{"compound": "tetragonal PbAgTeF", "space_group": "P4/nmm, #129", "system": "at a pressure of 1.5 GPa", "method": "LDA", "average high-frequency dielectric constant": 13.12, "n_∞ (orientational average)": 3.622}
{"compound": "monoclinic Bi3SbO2Se4", "space_group": "Cm, #8", "method": "PBEsol", "remark": "doubtful", "average high-frequency dielectric constant": 15.22, "n_∞ (orientational average)": 3.902}